First-principles data

MgPtGa3 (I4mm), (100) surface, 5.7 Å film; GGA-PBEsol (remark: doubtful); DOS within ~0.2 eV of EF 0.505 states/eV per atom
CuAl4 (R-3m), (10-11) surface, 7.3 Å film; HSE (remark: doubtful); DOS within ~0.2 eV of EF 0.327 states/eV per atom